Compound	Symmetry	Case	Functional	Shortest N-Cu distance [Å]
Cu	Fm-3m	V-N pair (V on Cu's site and interstitial N), 108-site supercell, 3.04 Å apart, sharing 3 host neighbours, N beside 6 Cu	r2SCAN	1.91